Simulation summary

Mg3ZnO4 in R-3m, -0.75% biaxial strain in the (10-10) plane; PET-OMat-S+D3(BJ) (machine-learned potential); mean atomic volume: 9 Å3/atom
BaSrZrTiO<sub>6</sub> in Pmm2, uniaxial strain ∥ [001]: -2.4%; GGA-PBEsol; E(ε) − E(0): 6.122 meV atom⁻¹; uniaxial stress (+ tensile, − compressive): -6.210 GPa